Calculated properties

| formula | symmetry | system | method | remark | result |
|---|---|---|---|---|---|
| WTi₅Ge₂Si₂ | No. 65 | (010) slab, 6.5-Å-thick slab | HSE06 | - | computed band gap 0.00 eV |
| RuTiPb₂O₆ | No. 6 | - | SCAN+rVV10 | - | formation energy -1.81 eV/atom |
| Cr3GeC | Cmcm | In substituting for Ge, 1 in 6 | MACE-MPA-0 (machine-learned potential) | - | substitution energy 1.44 eV |
| dimagnesium silicate | No. 164 | substitutional Re on the Mg site (Re_Mg) (site 1 of 2), substituted fraction x = 1/8 | rMGGAC | - | net spin moment of the cell 1.007 μB; largest spin moment on one atom 0.817 μB |
| Ni₂Mn₃ | No. 123 | (110) slab, 7.8-Å-thick slab | AM05 | - | magnetic moment 2.49 μB/atom |
| GaIn₂As₃ | No. 146 | substitutional Al on the Ga site (Al_Ga) (site 1 of 2), substituted fraction x = 1/4 | HSE06 | doubtful: it includes the strain energy of another functional's geometry | substitution energy -0.37 eV |
| Nb2Mo3Si10 | Fmmm | (001) surface, 11.4 Å film | HSE06 | - | work function 3.75 eV |
| SnIrSe | No. 14 | (100) slab, 11.8-Å-thick slab | optB86b-vdW | doubtful: it includes the strain energy of another functional's geometry | surface energy 1.31 J/m2 |
| Cu₃Ag₅Co₄ | No. 156 | - | EAM (force field) | - | bulk modulus 125 GPa |
| Co₁₆RuFe₃Zr₄ | No. 215 | - | SOGGA11 | - | density of states within about 0.4 eV of the Fermi level 1.387 states/eV per atom; spin polarisation near the Fermi level -53.99 %; largest spin moment on one atom 2.787 μB |
| CdK₂SbH | No. 11 | - | r2SCAN | - | volume 29.0 Å³/atom |
| Al₂Ag₂Ba | No. 129 | - | r2SCAN | - | lattice constant a 4.609 Å; lattice constant c 11.20 Å; density 5.684 g/cm³; mean distance to the nearest neighbour 2.850 Å; shortest distance between two atoms 2.651 Å |
| Zr₂Mg₃ | No. 166 | - | optB86b-vdW | - | density of states within about 0.4 eV of the Fermi level 0.806 states/eV per atom |
| PtFe₄ | No. 87 | - | HSE06 | doubtful: it includes the strain energy of another functional's geometry | formation energy -0.27 eV/atom |
| NiCoB | No. 43 | substitutional Fe on the Co site (Fe_Co), substituted fraction x = 1/8 | r2SCAN+rVV10 | - | density of states within about 0.4 eV of the Fermi level 0.677 states/eV per atom; spin polarisation near the Fermi level -33.43 %; net spin moment of the cell 6.155 μB; largest spin moment on one atom 2.356 μB |
| beta-gallium mononitride | - | substitutional Br on the N site (Br_N), substituted fraction x = 1/16 | LDA | doubtful: the moment doesn't fit the electron count, so bands are partly filled on this k-mesh | net spin moment of the cell 0.510 μB; largest spin moment on one atom 0.048 μB |
| Ga₃P₂As | No. 156 | substitutional Ge on the Ga site (Ge_Ga) (site 4 of 6), substituted fraction x = 1/18 | PBE0 | - | computed widest gap near the Fermi level 1.041 eV; computed gap between filled and empty levels 0.069 eV; largest spin moment on one atom 0.121 μB |
| HfNb2Se6 | - | sheet | PBEsol | - | work function 5.13 eV |
| Zr₂MgN₃ | No. 62 | substitutional Cu on the Mg site (Cu_Mg), substituted fraction x = 1/8 | PBEsol | - | substitution energy 3.06 eV |
| CrTa₂S₆ | No. 12 | sheet, 1L | HSE06+D3(BJ) | doubtful: it includes the strain energy of another functional's geometry | formation energy -1.04 eV/atom |
| MgSbSe₂Br | - | (110) film, approximately 11 Å thick, indexed in the ordered unit cell, with Cl on the outermost Br sites | r2SCAN | - | electron affinity 4.14 eV |
| CoPt6In | Pmmm | Ru substituting for Co, 1 in 4 | r2SCAN | doubtful | net spin moment of the cell 0.662 μB |
| ordered Nb₂Mn₃Si₀.₅Ge₀.₅ | No. 164 | - | r2SCAN | - | Poisson's ratio (Hill average) 0.213; longitudinal speed of sound in a polycrystal 6.086 km/s; transverse speed of sound in a polycrystal 3.676 km/s; elastic Debye temperature 504.9 K |
| Ga6P3As2Sb | Cm | Sn substituting for As (site 2 of 2), 1 in 6 | r2SCAN | - | lattice constant a 13.36 Å; lattice constant b 4.005 Å; lattice constant c 11.29 Å; mean distance from the doped site to its 4 nearest neighbours 2.556 Å; change in volume per atom 1.340 % |
| Ga₆PAs₂Sb₃ | No. 1 | substitutional Te on the Sb site (Te_Sb) (site 3 of 3), substituted fraction x = 1/6 | r2SCAN | - | lattice constant a 4.191 Å; lattice constant b 7.203 Å; lattice constant c 11.00 Å; mean distance from the doped site to its 4 nearest neighbours 2.733 Å; change in volume per atom 1.371 % |
| AlCu₂TeSe₂ | No. 36 | - | MACE-MPA-0 (machine-learned potential) | without LO-TO splitting | highest zone-center phonon 325 cm-1 |
| GeBi₄STe₆ | No. 164 | substitutional Br on the Te site (Br_Te) (site 3 of 3), substituted fraction x = 1/18 | r2SCAN+rVV10 | - | lattice constant a 4.339 Å; lattice constant c 23.86 Å; mean distance from the doped site to its 6 nearest neighbours 3.229 Å; change in volume per atom 0.747 % |
| IrHf₂ | No. 140 | substitutional Ag on the Ir site (Ag_Ir), with 25% silver | PBEsol | - | density of states within about 0.4 eV of the Fermi level 1.117 states/eV per atom |
| Mo3Pd13 | Amm2 | - | PBEsol | - | density of states within about 0.4 eV of the Fermi level 0.906 states/eV per atom |
| Cs₂TeO₂F₄ | No. 12 | (010) slab, 12.5-Å-thick slab | HSE06 | - | electron affinity 2.13 eV |
| Ba2Mg3Si4 | P-1 | Sr substituting for Ba (14-fold site), 1 in 8 | PBEsol | - | substitution energy 0.18 eV |
| BaScZn2 | P4/mmm | (110) surface, 7.5 Å film | optB88-vdW | doubtful: it includes the strain energy of another functional's geometry | surface energy 0.97 J/m2 |